DFT results

The recoil ejection of MoF from the surface of F-modified Mo(100) (7.6 F nm⁻² added to the bare surface) (outward-normal kick to the whole MoF group incl. shared ligands, 9 Mo-Mo, 1 Mo-F and 1 F-Mo bonds to the surface, Mo 1.52 Å below the highest atom, 0.79 nm² cell, 0 K, single trajectory at 8.575 eV recoil) was studied in r2SCAN molecular dynamics, where its pull-back force on MoF at 15.12 fs equals 5.62 eV/Å, its pull-back force on MoF at 32.21 fs equals 2.99 eV/Å, its pull-back force on MoF at 51.55 fs equals 1.74 eV/Å, its pull-back force on MoF at 74.42 fs equals 1.48 eV/Å, its pull-back force on MoF at 100.57 fs equals 1.06 eV/Å and its pull-back force on MoF at 129.99 fs equals 0.71 eV/Å.